DFT results

crystal & system & theory & eQV_zz/h for ⁴³Ca [MHz] & ηQ & Voronoi spin population of the atom [electrons] & local s-channel spin population (PAW-sphere projection) [electrons] & PAW-sphere p spin population of the atom [electrons] & atomic d spin population ρd (PAW sphere) [electrons] \\
\hline
2H-AlN & O–Ca complex (O_N–Ca_Al), charge +1, spin 1/2, about C1 symmetry, nucleus: Ca with 4 N at 2.16 to 2.86 Å and 1 O at 2.20 Å, part of the defect, 2.22 Å from the atom with the most spin & HSE06 & -3.43 & 0.52 & 0.049 & 0.009 & 0.012 & 0.033 \\